Calculated properties

| formula | space group | case | theory | remark | ionization potential (IP) [eV] |
|---|---|---|---|---|---|
| PbSnSeTe | R3m | (11-20) facet, 6.7 Å film | PBE0@PBE | - | 5.1 |
| alpha-alane | - | (11-20) facet, 4.5 Å film | revPBE+D3(BJ) | - | 6.5 |
| AgInSe2 | P4/nmm | (100) surface, 7.9 Å film | WC | - | 4.6 |
| ordered In0.5Al0.5Sb | R3m | (11-20) facet, 11.4 Å film | r2SCAN+rVV10 | - | 4.9 |
| Sb2STe2 | R3m | free-standing 2D crystal, 2 layers | HSE06@PBE | doubtful | 4.3 |
| BiSc3Se2Te2S2 | - | sheet | PBE+SOC | doubtful | 5.7 |
| In2GaAs2Sb | Imm2 | (100) surface, 8.6 Å film | r²SCAN | - | 5.1 |
| W2MoS5Se | Cm | free-standing 2D crystal, 1 layer | PBE+D3(BJ) | doubtful | 5.5 |